Simulation summary

formula	space group	system	method	remark	result
Co2Ge7Hf4Ni2Si	Cm	-	SevenNet-l3i5 (machine-learned potential)	-	shear modulus (Hill average) 19.84 GPa; Young's modulus (Hill average) 56.31 GPa; highest zone-centre vibration of the computed cell 395.4 cm⁻¹; energy of mixing from Hf2CoNiSi4 and Hf2CoNiGe4 in the Pm structure 1.834 meV/atom; Poisson's ratio (Hill average) 0.419; longitudinal speed of sound in a polycrystal 3.809 km/s
Se6TaZr2	R-3	2D sheet, 1-layer	PET-OMat-S (machine-learned potential)	doubtful: it includes the strain energy of another functional's geometry	formation energy -1.15 eV/atom
HgIn4P4S	R3m	-	DFT (r2SCAN)	-	formation energy -0.36 eV/atom
Ba2O6SrW	C2/m	(010)-oriented surface, film thickness 12.0 Å	r2SCAN+D3(BJ)-ATM	-	surface energy 1.05 J/m2
BaP2RhTi	I-4m2	(100)-oriented surface, film thickness 3.9 Å	BEEF-vdW	-	work function 3.94 eV
BiBr	P-1	Sn_Bi (site 3 of 4), 1/16 substitution	MVS	-	net spin moment of the cell 0.969 μB; largest spin moment on one atom 0.244 μB
Co2AuS4	I41/amd	Cu substituting for Au, 1 in 4	DFT (PBEsol)	doubtful: it relaxed to a cell whose proportions differ from the given one's by over 8%	substitution energy -0.63 eV
Au3In3Sr	Pmmn	neutral Vac_Au (7-fold site), relative to the pure elements, supercell of 28 atoms	SCAN+rVV10	doubtful: it includes the strain energy of another functional's geometry	formation energy 1.70 eV